First-principles data

According to r2SCAN+rVV10 with HSE06 band edges, Se vacancy in BaYCuTe2Se in Cmcm (remark: further charges may be stable) has a 0–0 transition energy for hole capture starting from charge state +1 of 1.07 eV and a structural relaxation energy after a defect of charge +1 captures a hole of 1.36 eV.
At the r2SCAN with HSE06 band edges level, Ce on Zn's site in ZnBe3Se4 in P-43m shows a no. of unpaired electrons for defect charge +2 of 0.00, a no. of unpaired electrons for defect charge +1 of 1 and a no. of unpaired electrons for defect charge 0 of 2.